NbVS4 (No. 12) by vdW-DF2 -> net spin moment 0.28 μ_B/atom
Hf2CoAl3 (No. 194) by DFT (r2SCAN) -> net spin moment 0.29 μ_B/atom
PdFeO2 (No. 166), on the lattice of PdCoO2 by hybrid DFT (HSE06) (remark: doubtful: the run may have ended in a false, metastable or unconverged electronic or spin state) -> net spin moment 0.21 μ_B/atom
SrCoNi3O8 (R-3m) by WC -> net spin moment 0.07 μ_B/atom
PuAl3 (Pm-3m), +4.5% biaxial strain in the (001) plane by HSE03 -> net spin moment 0.00 μ_B/atom
Ti2CrCN2 (No. 42), at 12 GPa by DFT (PBEsol) -> net spin moment 0.00 μ_B/atom
Ni2MnGa (No. 139) by TPSS -> net spin moment 1.03 μ_B/atom [observed: Ni2MnGa (phase not stated): saturation moment per atom = 1.04 μB (ground-state moment)]
Ti2Co3Al (P4/mmm) by TM -> net spin moment 0.35 μ_B/atom
ZrNbMn2 (No. 141), spins alternating (001) planes by BEEF-vdW -> net spin moment 0.00 μ_B/atom
BaIrPtO6 (No. 149) by OFR2 -> net spin moment 0.30 μ_B/atom
Co3Pt2Cu2 (C2/m) by hybrid DFT (HSE06) -> net spin moment 0.97 μ_B/atom
Y3Co7Cu2 (No. 166), on the lattice of Y3Co7Pt2 by hybrid DFT (HSE06) -> net spin moment 0.98 μ_B/atom